Calculated properties

Pb3GeO5 in P2_1, monoclinic, (101)-oriented surface by r²SCAN+rVV10 -> surface energy 0.5 J/m²
CuSn2Sb3 in Cc, monoclinic, (001)-oriented surface by r²SCAN+rVV10 -> surface energy 0.6 J/m²
Li2Ag5Cd in Pbam, (010) surface by r2SCAN -> surface energy 0.9 J/m²
BaAg2Sn2 in I4/mmm, tetragonal, (103)-oriented surface by r2SCAN -> surface energy 0.6 J/m²
NaBa4Al2B8O18Cl3 in P42nm, (101) surface by r2SCAN -> surface energy 0.9 J/m²
CdAl10O16 in R3m, rhombohedral, (01-12)-oriented surface by r2SCAN -> surface energy 1.2 J/m²
BaSnSi3O9 in P-6c2, (10-10) surface by r2SCAN (remark: may be polar) -> surface energy 1.5 J/m²
TaTe5 in Cmcm, orthorhombic, (010)-oriented surface by vdW-DF3-opt2 -> surface energy 0.2 J/m²
Sc3HfSi8 in Pmm2, orthorhombic, (110)-oriented surface by LDA -> surface energy 1.7 J/m²
TiMo7 in P4/mmm, tetragonal, (312)-oriented surface by r2SCAN -> surface energy 3.1 J/m²
CeB12 (cerium dodecaboride) in Fm-3m, cubic, (110)-oriented surface by r2SCAN -> surface energy 2.8 J/m²
Hf2Rh3In2 in R3m, rhombohedral, (11-20)-oriented surface by r2SCAN -> surface energy 1.7 J/m²
Ba6Pd in Pnma, orthorhombic, (011)-oriented surface by r2SCAN -> surface energy 0.3 J/m²
MnNi9Ga2 in P4/mmm, tetragonal, (112)-oriented surface by r2SCAN -> surface energy 2.1 J/m²
Zr3CuO in Cmcm, orthorhombic, (001)-oriented surface by r²SCAN+rVV10 -> surface energy 2.2 J/m²
La3HgN in Pm-3m, cubic, (110)-oriented surface by r2SCAN (remark: perhaps lowered by a distortion) -> surface energy 0.8 J/m²
RhZn8Si7Sb16 in I-4, tetragonal, (102)-oriented surface by PBEsol -> surface energy 0.6 J/m²
CdZn4Te4S in Imm2, (110) surface by r²SCAN+rVV10 -> surface energy 0.6 J/m²
Sc2Nb3Ge3 in Amm2, (011) surface by r2SCAN -> surface energy 1.9 J/m²
Ac2InTe in Cmcm, orthorhombic, (111)-oriented surface by r2SCAN -> surface energy 0.6 J/m²
Nb5Si3B in P63/mcm, (10-10) surface by r2SCAN -> surface energy 2.3 J/m²
MgFeIr in Imma, orthorhombic, (013)-oriented surface by r2SCAN -> surface energy 1.9 J/m²
Y3N2 in R-3m, rhombohedral, (0001)-oriented surface by r²SCAN+D4 -> surface energy 1.1 J/m²
MgTa2O6 (magnesium tantalate) in P321, trigonal, (02-21)-oriented surface by r2SCAN -> surface energy 1.5 J/m²
VNi2Ir in P4/mmm, (221) surface, no spin by PBEsol -> surface energy 2.9 J/m²
MoPt2-type VPt2, (013)-oriented surface by r2SCAN -> surface energy 2.1 J/m²
SrReN3 in C2/c, monoclinic, (010)-oriented surface by r2SCAN -> surface energy 0.7 J/m²
YSF (yttrium fluorosulfide) in Cmcm, orthorhombic, (150)-oriented surface by r2SCAN -> surface energy 0.6 J/m²
La8RuV7O32 in P1, triclinic, (111)-oriented surface by r2SCAN (remark: may be polar) -> surface energy 0.6 J/m²
PrMn2Ge2 in I4/mmm, tetragonal, (001)-oriented surface by r2SCAN -> surface energy 1.4 J/m²
ThAl3 in P6_3/mmc, hexagonal, (30-31)-oriented surface by r2SCAN -> surface energy 1.3 J/m²
Mn3FeGe2 in Amm2, orthorhombic, (101)-oriented surface by r2SCAN -> surface energy 1.2 J/m²